First-principles data

- BiSn2Sr2, (110) slab, ca. 9 Å thick, in the ordered crystal's own setting, outermost Sn sites occupied by Cd: TM (remark: doubtful) density of states within about 0.2 eV of the Fermi level 0.606 states/eV per atom
- Co4ZrGe6 (space group I-42m), (001) face, 12.8-Å-thick slab: HISS density of states within about 0.2 eV of the Fermi level 0.273 states/eV per atom
- Zn4Au2Mg3 (space group C2/m), (010) face, 4.3-Å-thick slab: r2SCAN meta-GGA density of states within about 0.2 eV of the Fermi level 0.451 states/eV per atom
- SnAuBa, (11-20) slab, about 12 Å thick, with silicon in place of the outermost tin: DFT (PBEsol) density of states within about 0.2 eV of the Fermi level 0.639 states/eV per atom
- LaYPd2In4 (space group Amm2), (010) surface, 9.1 Å film: r2SCAN+D3(BJ)-ATM (remark: doubtful) density of states within about 0.2 eV of the Fermi level 0.498 states/eV per atom
- Al2AuPtLa (space group P4/nmm), (100) face, 6.6-Å-thick slab: DFT (PBEsol) density of states within about 0.2 eV of the Fermi level 0.759 states/eV per atom
- Zn6TiSc2 (space group P6/mmm), (10-10) face, 19.2-Å-thick slab: r2SCAN meta-GGA density of states within about 0.2 eV of the Fermi level 0.585 states/eV per atom, spin polarisation near the Fermi level 2.04 %, largest spin moment on one atom 0.985 μB
- AgBa2 (space group P-3m1), (10-10) face, 16.4-Å-thick slab: r2SCAN meta-GGA density of states within about 0.2 eV of the Fermi level 0.991 states/eV per atom
- TiZr2Si2 (space group P4/mbm), (100) face, 6.8-Å-thick slab: DFT (PBEsol) density of states within about 0.2 eV of the Fermi level 1.249 states/eV per atom
- AlB7N4P4 (space group Cm), isolated sheet, 2-layer: DFT-LDA density of states within about 0.2 eV of the Fermi level 0.073 states/eV per atom
- Zr2Ag3 (space group I4/mmm), (110) surface, 9.5 Å film: r2SCAN+SOC density of states within about 0.2 eV of the Fermi level 0.740 states/eV per atom
- Hf3ZrN3 (space group R3m), (11-20) surface, 6.4 Å film: r2SCAN meta-GGA density of states within about 0.2 eV of the Fermi level 0.560 states/eV per atom